Q: What does ωB97M-V/SMD//B3LYP-D4 with 12 explicit outer waters give for [CrO<sub>3</sub>(C<sub>2</sub>H<sub>4</sub>O<sub>2</sub>)]⁰(aq) (tetrahedral, singlet, ligand bound by 1 carboxyl O, protonated at carboxyl O; ligand, in any protonation state: acetate) (remark: a species may have a lower form)?
A: The intrinsic atomic orbital charge summed over the explicit outer waters is -0.12 e.

Task: estimate the ωB97M-V/SMD//B3LYP-D4 with 12 explicit outer waters result for [Ga(C<sub>3</sub>H<sub>4</sub>N<sub>2</sub>)<sub>2</sub>(OH)(H<sub>2</sub>O)<sub>3</sub>]²⁺(aq) (octahedral, singlet, ligand bound by 2 ring N, protonated at ring N ×2; ligand, in any protonation state: imidazole).
Answer: intrinsic atomic orbital charge summed over the explicit outer waters 0.43 e

Q: What does ωB97M-V/SMD//B3LYP-D4 with 12 explicit outer waters give for aqueous [Pd(SO4)2(H2O)2]²⁻ (square planar, singlet, ligand bound by 2 sulfuryl O; ligand, in any protonation state: sulfate)?
A: The intrinsic atomic orbital charge summed over the explicit outer waters is -0.27 e.

Task: estimate the ωB97M-V/SMD//B3LYP-D4 with 12 explicit outer waters result for [Hf(C<sub>6</sub>H<sub>10</sub>NO<sub>4</sub>)(OH)(H<sub>2</sub>O)<sub>2</sub>]⁰(aq) (capped trigonal prismatic, singlet, ligand bound by 2 alcohol O, 1 amine N and 1 carboxyl O; ligand, in any protonation state: bicinate).
Answer: intrinsic atomic orbital charge summed over the explicit outer waters -0.10 e

Q: What does ωB97M-V/SMD//B3LYP-D4 with 12 explicit outer waters give for [Pb(NH<sub>3</sub>)<sub>2</sub>(H<sub>2</sub>O)<sub>3</sub>]²⁺(aq) (square pyramid, multiplicity 1)?
A: The intrinsic atomic orbital charge summed over the explicit outer waters is 0.36 e.